DFT results

PBEsol (partly with r2SCAN force constants) + T-matrix and Boltzmann transport run on wurtzite AlN [P63mc], Bi on Al's site, charge +2, no free-carrier scattering, averaged over directions (remark: the same calculation in r2SCAN missed its lab check on dopants that give free carriers; the defect's scattering is probably a little low; from a small supercell, whose images affect the defect strongly) finished: defect concentration nd that lowers κL by 10% at 300 K = 1.3e+18 cm⁻³, defect concentration nd that lowers κL by 50% at 300 K = 3.5e+19 cm⁻³
PBEsol (partly with r2SCAN force constants) + T-matrix and Boltzmann transport run on zinc-blende indium phosphide [#216], P vacancy, charge +1, no free-carrier scattering (remark: the same calculation in r2SCAN missed its lab check on dopants that give free carriers; the defect's scattering is probably a little low; a lower structure may have been missed; this charge state may not be the stable one; rough, as an atom is too loosely held to be harmonic) finished: defect concentration nd that lowers κL by 10% at 300 K = 7e+17 cm⁻³, defect concentration nd that lowers κL by 50% at 300 K = 1.2e+19 cm⁻³
PBEsol (partly with r2SCAN force constants) + T-matrix and Boltzmann transport run on 3C-SiC [F-43m], Mo on Si's site, neutral, 2 unpaired electrons (remark: the same calculation in r2SCAN missed its lab check; leaves out scattering by the defect's spin or reorientation; may not be converged in the phonon mesh; from a small supercell, whose images affect the defect strongly) finished: defect concentration nd that lowers κL by 10% at 300 K = 1.9e+18 cm⁻³, defect concentration nd that lowers κL by 50% at 300 K = 5.8e+19 cm⁻³
PBEsol (partly with r2SCAN force constants) + T-matrix and Boltzmann transport run on indium gallium zinc oxide [#160], substitutional vanadium on the Zn site, ordered model, charge +3, no free-carrier scattering, averaged over directions (remark: the same calculation in r2SCAN missed its lab check on dopants that give free carriers; the defect's scattering is probably a little low; the real, disordered material conducts heat much less well) finished: defect concentration nd that lowers κL by 10% at 300 K = 2.1e+19 cm⁻³, defect concentration nd that lowers κL by 50% at 300 K = 4.4e+20 cm⁻³
HSE06 (partly with r2SCAN force constants) + T-matrix and Boltzmann transport run on hexagonal gallium nitride, substitutional Er on the Ga site, neutral, averaged over directions (remark: the same calculation in r2SCAN missed its lab check; from a small supercell, whose images affect the defect strongly) finished: defect concentration nd that lowers κL by 10% at 300 K = 3.1e+18 cm⁻³, defect concentration nd that lowers κL by 50% at 300 K = 6.3e+19 cm⁻³
PBEsol (partly with r2SCAN force constants) + T-matrix and Boltzmann transport run on C [Fd-3m], Pt on C's site, charge +2, no free-carrier scattering (remark: the same calculation in r2SCAN missed its lab check on dopants that give free carriers; from a small supercell, whose images affect the defect strongly) finished: defect concentration nd that lowers κL by 10% at 300 K = 1.4e+18 cm⁻³, defect concentration nd that lowers κL by 50% at 300 K = 2e+19 cm⁻³
HSE06 (partly with r2SCAN force constants) + T-matrix and Boltzmann transport run on cubic boron arsenide, substitutional N on the As site, charge -1, 1 unpaired electron, N relaxed off the site, no free-carrier scattering (remark: the same calculation in r2SCAN missed its lab check on dopants that give free carriers; leaves out scattering by the defect's spin or reorientation; from a small supercell, whose images affect the defect strongly) finished: defect concentration nd that lowers κL by 10% at 300 K = 4.6e+17 cm⁻³, defect concentration nd that lowers κL by 50% at 300 K = 4.7e+18 cm⁻³
HSE06 (partly with r2SCAN force constants) + T-matrix and Boltzmann transport run on β-silicon nitride, substitutional Cr on the Si site, neutral, 2 unpaired electrons, averaged over directions (remark: the same calculation in r2SCAN missed its lab check; leaves out scattering by the defect's spin or reorientation; this method makes the pure crystal's conductivity far too high; a defect's relative effect may be much too large) finished: defect concentration nd that lowers κL by 10% at 300 K = 7.5e+18 cm⁻³, defect concentration nd that lowers κL by 50% at 300 K = 1.2e+20 cm⁻³